RPBE//rev-vdW-DF2 run on reaction Rh(acac)(CO)2* → Rh(acac)(CO)* + CO* on Rh(111) precovered with 5.1 O per nm², 1.57 nm² cell, acac: acetylacetonate (remark: the reactant is unbound in this method, so this means little) finished: forward activation barrier from the adsorbed reactant = 0.46 eV
optB88-vdW//rev-vdW-DF2 run on the reaction CN* → C* + N* on Si-terminated CoSi2(111) (remark: the same calculation in rev-vdW-DF2 missed its lab check; a much lower path may exist) finished: forward activation barrier from the adsorbed reactant = 2.33 eV
r2SCAN+rVV10//rev-vdW-DF2 run on reaction Al(EtCp)I2* → AlI2* + (EtCp)* on Al/Co-terminated CoAl(110) (remark: the same calculation in rev-vdW-DF2 missed its lab check; a bond is so stretched that an adsorbate may be little more than its pieces; the energy of spin polarization is rev-vdW-DF2's; the program warned about an electronic state; the barrier may be far too high, as the path may not begin at the reactant's lowest pose; the slab's lower magnetic state isn't used) finished: forward activation barrier from the adsorbed reactant = 1.67 eV
RPBE//rev-vdW-DF2 run on dissociation step *RuH2(PF3)2 → *RuH2(PF3) + *PF3 on the (0001) facet of Ru (remark: a ligand is bound by another atom than usual; an earlier saddle may be higher) finished: forward activation barrier from the adsorbed reactant = 0.38 eV
r2SCAN+rVV10//rev-vdW-DF2 run on HF(a) → F(a) + H(a) dissociation step on the Ir(211) facet (remark: the same calculation in rev-vdW-DF2 missed its lab check) finished: forward activation barrier from the adsorbed reactant = 0.32 eV, TS energy vs. gas-phase reactant = -0.07 eV
optB88-vdW//rev-vdW-DF2 run on surface reaction SiCl2I2* → SiClI2* + Cl* on the Ni-terminated δ-Ni2Si(100) surface (axes b < a < c) (remark: the same calculation in rev-vdW-DF2 missed its lab check; the saddle is mainly another motion than the bond's breaking) finished: forward activation barrier from the adsorbed reactant = 0.30 eV, TS energy vs. gas-phase reactant = -1.43 eV
optB88-vdW//rev-vdW-DF2 run on H transfer from adsorbed CH3CH2CH3 to the Mo/Si-terminated tetragonal MoSi2(110) surface to give CH3CHCH3* and H* (remark: the same calculation in rev-vdW-DF2 missed its lab check) finished: forward activation barrier from the adsorbed reactant = 1.06 eV, TS energy vs. gas-phase reactant = 0.52 eV
RPBE//rev-vdW-DF2 run on TiSi(210) surface reaction SiH3Cl* → SiH2Cl* + H* (Si-terminated slab, cell edges b < c < a) finished: forward activation barrier from the adsorbed reactant = 0.16 eV, TS energy vs. gas-phase reactant = -0.36 eV